First-principles data

formula; symmetry; case; method; result
BrCa2N2; No. 15; -; HSE06; calculated band gap 0.00 eV
Ba2O7Ru2; No. 227; at the lattice parameters of Ca2Ru2O7; r2SCAN; "mean distance to the nearest neighbour 1.990 Å; mean distance from the Ba site to its 2 nearest neighbours 2.204 Å"
BiPd8Sn2; No. 12; -0.8% uniaxial deformation along [100]; r2SCAN; "lattice constant a 14.68 Å; lattice constant b 4.105 Å; lattice constant c 6.496 Å; density 11.56 g/cm³; mean distance to the nearest neighbour 2.684 Å; shortest distance from Sn to its first shell of neighbours 2.666 Å"
CGe4Si4Sn; No. 8; ε_biax = +0.75% in the (100) plane; r²SCAN+SOC; volume 20.2 Å³/atom
Ag3AsO3; R3c; -; PBEsol; mean electron mass 1.15 m_e
AlAs8Ga3In4; No. 115; +3% uniaxial deformation along [110]; HSE06; "calculated smallest direct gap 0.722 eV; energy relative to the unstrained cell 4.715 meV/atom; uniaxial stress, positive in tension 2.082 GPa"
Fe5MnPd2; No. 47; ε_biax = -2% in the (001) plane; SevenNet-0 (machine-learned potential); "energy relative to the unstrained cell 1.979 meV/atom; mean in-plane stress, positive in tension -0.592 GPa"
Pb5Se4Te4Zn3; No. 8; -; r2SCAN; "onset of strong absorption (10 per μm) 1.978 eV; reflectance at 589 nm 36.31 %; refractive index at 589 nm 3.910; extinction coefficient at 589 nm 0.668; refractive index at 193 nm 1.318; extinction coefficient at 193 nm 1.699"